With LDA, we obtain for gadolinium-doped wurtzite Ga0.75Sc0.25N (12.5% of cation sites) (fully relaxed Ga30Sc12Gd6N48 supercell, one special quasi-random structure) (remark: the same calculation in r2SCAN+rVV10 missed its lab check) an ε∞ (E ⊥ c) of 6.43 and an electronic dielectric constant along [0001] of 6.63.
With LDA, we obtain for wurtzite Al0.67Sc0.33N with Y on 8.33% of the cation sites ((0001) film at +1% biaxial strain, one quasi-random Al28Sc16Y4N48 cell) (remark: the same calculation in r2SCAN+rVV10 missed its lab check) an ε∞ (E ⊥ c) of 5.68 and an electronic dielectric constant along [0001] of 5.96.
Calculations on Mg and Ti co-doped wurtzite GaN (16.7% and 16.7% of cation sites, respectively) ((0001) thin film under 0% biaxial strain, one quasirandom Ga32Mg8Ti8N48 supercell) with LDA (remark: the same calculation in r2SCAN+rVV10 missed its lab check) yield an ε∞ (E ⊥ c) of 6.22 and an electronic dielectric constant along [0001] of 6.50.
Calculations on wurtzite GaN with Sc on 16.7% of the cation sites, with the dopants filling whole columns along c (stress-free, Ga40Sc8N48 cell) with LDA (remark: the same calculation in r2SCAN+rVV10 missed its lab check) yield an ε∞ (E ⊥ c) of 5.92 and an electronic dielectric constant along [0001] of 6.04.
With r²SCAN+rVV10, we obtain for boron-doped wurtzite GaN (16.7% of cation sites) ((0001) thin film under -3% biaxial strain, one quasirandom Ga40B8N48 supercell) (remark: this method missed its lab check) an ε∞ (E ⊥ c) of 5.16 and an electronic dielectric constant along [0001] of 5.70.
Calculations on wurtzite AlN with Be on 4.17% of the cation sites and Ge on 4.17% of the cation sites (stress-free, one quasi-random Al44Be2Ge2N48 cell) with r²SCAN+rVV10 (remark: this method missed its lab check) yield an ε∞ (E ⊥ c) of 4.25 and an electronic dielectric constant along [0001] of 4.45.
With PBEsol, we obtain for Ca and Ti co-doped wurtzite AlN (4.17% and 4.17% of cation sites, respectively) (fully relaxed Al44Ca2Ti2N48 supercell, one special quasi-random structure) (remark: the same calculation in r2SCAN+rVV10 missed its lab check) an ε∞ (E ⊥ c) of 4.82 and an electronic dielectric constant along [0001] of 5.08.
Calculations on lutetium-doped wurtzite AlN (16.7% of cation sites) ((0001) thin film under +2% biaxial strain, one quasirandom Al40Lu8N48 supercell) with LDA (remark: the same calculation in r2SCAN+rVV10 missed its lab check) yield an ε∞ (E ⊥ c) of 5.00 and an electronic dielectric constant along [0001] of 5.22.
Calculations on wurtzite Al0.75Sc0.25N with In on 12.5% of the cation sites (stress-free, one quasi-random Al30Sc12In6N48 cell) with r²SCAN+rVV10 (remark: this method missed its lab check) yield an ε∞ (E ⊥ c) of 5.05 and an electronic dielectric constant along [0001] of 5.28.
With LDA, we obtain for Zn-substituted wurtzite GaN, 18.8% on cation sites, with 6.25% of N sites vacant to compensate (fully relaxed Ga39Zn9N45 supercell, one special quasi-random structure) (remark: the same calculation in r2SCAN+rVV10 missed its lab check; the gap is narrow, which makes responses unsure) an ε∞ (E ⊥ c) of 6.33 and an electronic dielectric constant along [0001] of 6.52.
With PBEsol, we obtain for Zn and Sn co-doped wurtzite AlN (25% and 25% of cation sites, respectively) (fully relaxed Al24Zn12Sn12N48 supercell, one special quasi-random structure) (remark: the same calculation in r2SCAN+rVV10 missed its lab check; the gap is narrow, which makes responses unsure) an ε∞ (E ⊥ c) of 6.32 and an electronic dielectric constant along [0001] of 6.72.
With r2SCAN, we obtain for wurtzite ZnO with Sr on 16.7% of the cation sites (stress-free, one quasi-random Zn40Sr8O48 cell) (remark: the same calculation in r2SCAN+rVV10 missed its lab check) an ε∞ (E ⊥ c) of 4.12 and an electronic dielectric constant along [0001] of 4.14.
With LDA, we obtain for Ca and Zr co-doped wurtzite AlN (8.33% and 8.33% of cation sites, respectively) ((0001) thin film under +1% biaxial strain, one quasirandom Al40Ca4Zr4N48 supercell) (remark: the same calculation in r2SCAN+rVV10 missed its lab check) an ε∞ (E ⊥ c) of 5.05 and an electronic dielectric constant along [0001] of 5.31.
With r²SCAN+rVV10, we obtain for cation-deficient wurtzite Al0.75Sc0.25N with 2.08% of cation sites vacant to compensate O on 6.25% of anion sites (fully relaxed Al35Sc12N45O3 supercell, one special quasi-random structure) (remark: this method missed its lab check) an ε∞ (E ⊥ c) of 4.66 and an electronic dielectric constant along [0001] of 4.82.
With LDA, we obtain for Ga and La co-doped wurtzite AlN (4.17% and 4.17% of cation sites, respectively) (fully relaxed Al44Ga2La2N48 supercell, one special quasi-random structure) (remark: the same calculation in r2SCAN+rVV10 missed its lab check) an ε∞ (E ⊥ c) of 4.79 and an electronic dielectric constant along [0001] of 4.96.
Calculations on indium-doped wurtzite GaN (33.3% of cation sites) ((0001) thin film under -3% biaxial strain, one quasirandom Ga32In16N48 supercell) with LDA (remark: the same calculation in r2SCAN+rVV10 missed its lab check) yield an ε∞ (E ⊥ c) of 6.31 and an electronic dielectric constant along [0001] of 6.77.
Calculations on Mg and Si co-doped wurtzite AlN (4.17% and 4.17% of cation sites, respectively) (fully relaxed Al44Mg2Si2N48 supercell, one special quasi-random structure) with PBEsol (remark: the same calculation in r2SCAN+rVV10 missed its lab check) yield an ε∞ (E ⊥ c) of 4.55 and an electronic dielectric constant along [0001] of 4.78.
Calculations on lanthanum-doped wurtzite AlN (8.33% of cation sites) ((0001) thin film under 0% biaxial strain, one quasirandom Al44La4N48 supercell) with PBEsol (remark: the same calculation in r2SCAN+rVV10 missed its lab check) yield an ε∞ (E ⊥ c) of 5.10 and an electronic dielectric constant along [0001] of 5.28.
Calculations on Sr and Hf co-doped wurtzite GaN (4.17% and 4.17% of cation sites, respectively) (fully relaxed Ga44Sr2Hf2N48 supercell, one special quasi-random structure) with PBEsol (remark: the same calculation in r2SCAN+rVV10 missed its lab check) yield an ε∞ (E ⊥ c) of 6.07 and an electronic dielectric constant along [0001] of 6.29.
Calculations on wurtzite Al0.75Sc0.25N with Y on 8.33% of the cation sites ((0001) film at -2% biaxial strain, one quasi-random Al32Sc12Y4N48 cell) with r2SCAN (remark: the same calculation in r2SCAN+rVV10 missed its lab check) yield an ε∞ (E ⊥ c) of 5.01 and an electronic dielectric constant along [0001] of 5.17.
With PBEsol, we obtain for wurtzite GaN with Sc on 25% of the cation sites ((0001) film at -2% biaxial strain, one quasi-random Ga36Sc12N48 cell) (remark: the same calculation in r2SCAN+rVV10 missed its lab check) an ε∞ (E ⊥ c) of 6.07 and an electronic dielectric constant along [0001] of 6.32.
Calculations on hexagonal wurtzite Al0.75Sc0.25N with a cation-site Ti fraction of 8.33% and an anion-site C fraction of 8.33% (fully relaxed Al32Sc12Ti4C4N44 supercell, one special quasi-random structure) with PBEsol (remark: the same calculation in r2SCAN+rVV10 missed its lab check) yield an ε∞ (E ⊥ c) of 5.86 and an electronic dielectric constant along [0001] of 6.40.
Calculations on boron-doped wurtzite GaN (4.17% of cation sites) ((0001) thin film under +3% biaxial strain, one quasirandom Ga46B2N48 supercell) with r²SCAN+rVV10 (remark: this method missed its lab check) yield an ε∞ (E ⊥ c) of 5.67 and an electronic dielectric constant along [0001] of 5.59.
Calculations on lanthanum-doped wurtzite Al0.67Sc0.33N (16.7% of cation sites) ((0001) thin film under 0% biaxial strain, one quasirandom Al24Sc16La8N48 supercell) with LDA (remark: the same calculation in r2SCAN+rVV10 missed its lab check) yield an ε∞ (E ⊥ c) of 6.41 and an electronic dielectric constant along [0001] of 6.57.
With LDA, we obtain for lutetium-doped wurtzite GaN (33.3% of cation sites) ((0001) thin film under 0% biaxial strain, one quasirandom Ga32Lu16N48 supercell) (remark: the same calculation in r2SCAN+rVV10 missed its lab check) an ε∞ (E ⊥ c) of 6.24 and an electronic dielectric constant along [0001] of 6.40.
Calculations on wurtzite GaN with Sc on 29.2% of the cation sites (stress-free, one quasi-random Ga34Sc14N48 cell) with PBEsol (remark: the same calculation in r2SCAN+rVV10 missed its lab check) yield an ε∞ (E ⊥ c) of 6.19 and an electronic dielectric constant along [0001] of 6.39.
Calculations on wurtzite AlN with Mg on 8.33% of the cation sites and Zr on 8.33% of the cation sites ((0001) film at -2% biaxial strain, one quasi-random Al40Mg4Zr4N48 cell) with PBEsol (remark: the same calculation in r2SCAN+rVV10 missed its lab check) yield an ε∞ (E ⊥ c) of 4.96 and an electronic dielectric constant along [0001] of 5.27.
With PBEsol, we obtain for yttrium-doped wurtzite GaN (33.3% of cation sites) ((0001) thin film under +1% biaxial strain, one quasirandom Ga32Y16N48 supercell) (remark: the same calculation in r2SCAN+rVV10 missed its lab check) an ε∞ (E ⊥ c) of 6.62 and an electronic dielectric constant along [0001] of 6.68.